HSE06 hybrid DFT predicts that Ga3B2As4Sb (space group Cm, No. 8) has a volume of 19.8 Å3/atom.
GGA-PBEsol predicts that YGa3Al2 (space group P-3m1) has a volume of 18.2 Å3/atom.
optB86b-vdW gives SnBe2SiP4 (space group I-4, No. 82) (+1% (001) biaxial strain) a volume of 18.5 Å3/atom.
PET-OMat-S (machine-learned potential) predicts that Mg2RuSc2 (space group I4/mmm, No. 139) has a volume of 20.9 Å3/atom.
r2SCAN meta-GGA predicts that Co2LaGe2 (space group I4/mmm, No. 139) has a volume of 17.0 Å3/atom.
r2SCAN meta-GGA predicts that CuNiIrBa (space group R3m, No. 160) has a volume of 21.0 Å3/atom.
optB86b-vdW predicts that PbB2O3F2 (space group P31m, No. 157) has a volume of 10.4 Å3/atom.
rVV10 predicts that CdGe2As2 (space group R-3m, No. 166) has a volume of 22.7 Å3/atom.